Simulation summary

HSEsol predicts that CsLuGeO4 (Pnma) has a volume per atom of 21.3 Å3/atom.

DFT-HSE06 predicts that Li2CuAs (F-43m) has a computed energy gap of 1.44 eV.

r2SCAN+rVV10 gives brushite CaHPO4·2H2O a magnetization M of 0.00 μB/atom.

DFT-r2SCAN gives Li5Sc2Nb2C3 (P-3m1) a volume per atom of 17.3 Å3/atom.

r2SCAN+rVV10 gives CaCuO2 (P4/mmm) a D_calc of 4.90 g cm⁻³ and an E_coh of 5.07 eV per atom.

HSEsol gives NaLi3Cl4 (I-42m) a magnetization M of 0.00 μB/atom.

DFT-r2SCAN predicts that LaWN3 (Pnma) has a volume per atom of 12.7 Å3/atom.

r2SCAN+U predicts that ZnCrF7 (Imma) has a volume per atom of 13.8 Å3/atom.

PBE linear response predicts that ZrMn2Si2 (I4/mmm) (transition: Curie) has a paramagnetic Curie temperature θp from linear-response theory of 629 K and a spin-wave bandwidth (linear response) of 245 meV.

DFT-r2SCAN predicts that CaRu2Ge2 (I4/mmm) has a D_calc of 7.13 g cm⁻³, a signed distance to the hull of all other phases (positive above) of -78 meV atom⁻¹, an E_coh of 5.05 eV per atom and a DOS at EF of 0.38 per eV per atom.

DFT-PBE gives Nd3Au3Bi4 (I-43d) (remark: 4f moments left out) a magnetization M of 0.00 μB/atom.

DFT-r2SCAN gives ordered Na0.75Li0.25FeO2 (P4332) (remark: the magnetic order is undecided) a maximum local magnetic moment of 3.89 μ_B, a saturation magnetic polarisation Js of 0.00 T and an energy by which FM order is favored over the best competing order of -31 meV per magnetic atom.